Computed values

Calculations on InAsS (space group P21/m, monoclinic) with r2SCAN+rVV10 yield a net moment of 0.0 μB/atom.
With DFT-r2SCAN, we obtain for Ta2Os3IrZn2 (space group P-4m2, tetragonal) a net moment of 0.0 μB/atom.
Calculations on Ba3ScBi3 (space group C2/m, monoclinic) with DFT-r2SCAN yield a net moment of 0.0 μB/atom.
With r2SCANh, we obtain for Li5Sc4NbRh4CdSn5 (space group Cm) a net moment of 0.0 μB/atom.
With DFT-r2SCAN, we obtain for V2Mn3Fe4Si3 (space group Imm2) a net moment of 0.2 μB/atom.
With r2SCAN+rVV10, we obtain for Cs2CdGeSe4 (space group Pca21, orthorhombic) a net moment of 0.0 μB/atom.
With DFT-r2SCAN, we obtain for GeB2Te (space group I-42d, tetragonal) a net moment of 0.0 μB/atom.
Calculations on ScNiAs (space group F-43m, cubic) with DFT-HSE06 yield a net moment of 0.0 μB/atom.
Calculations on Eu2AgInAs2H2 (space group P-4m2, tetragonal) with DFT-r2SCAN yield a net moment of 1.8 μB/atom.
Calculations on Tl2RuO4 (space group Pnma) with r2SCAN+U yield a net moment of 0.0 μB/atom.
Calculations on TiTaNb2 (space group Fm-3m, cubic) with DFT-r2SCAN yield a net moment of 0.3 μB/atom.
With r2SCAN+rVV10, we obtain for Nb2O3F3 (space group Cm, monoclinic) a net moment of 0.0 μB/atom.
With r2SCAN+rVV10, we obtain for Cs6InSb3 (space group P21/m) a net moment of 0.0 μB/atom.
With DFT-r2SCAN, we obtain for Sc2SbS (space group Pnma, orthorhombic) a net moment of 0.0 μB/atom.
With DFT-r2SCAN, we obtain for Zr6RuAl2 (space group P-62m, hexagonal) a net moment of 0.0 μB/atom.
With DFT-r2SCAN, we obtain for Ag3B5O9 (space group P-6m2, hexagonal) a net moment of 0.0 μB/atom.
With DFT-r2SCAN, we obtain for NiCo2O4 (space group Imma) a net moment of 0.3 μB/atom. Experimentally, NiCo2O4 (spinel, Fd-3m) has a saturation moment per atom of 0.179 μB.
With DFT-r2SCAN, we obtain for NaAg5Si3O9 (space group P212121, orthorhombic) a net moment of 0.0 μB/atom.
Calculations on SbBrF2 (space group Pca21, orthorhombic) with DFT-r2SCAN yield a net moment of 0.0 μB/atom.
Calculations on La2Ti5O13 (space group Pba2, orthorhombic) with DFT-r2SCAN yield a net moment of 0.0 μB/atom.
Calculations on SrCaCo2N2 (space group Pmmm) with DFT-r2SCAN yield a net moment of 0.0 μB/atom.
Calculations on Y4Ga2N (space group I4/mmm) with DFT-r2SCAN yield a net moment of 0.0 μB/atom.
Calculations on BaLaAlO4 (space group P212121, orthorhombic) with DFT-r2SCAN yield a net moment of 0.0 μB/atom.
With r2SCAN+U, we obtain for KYO2 (space group R-3m, rhombohedral) a net moment of 0.0 μB/atom.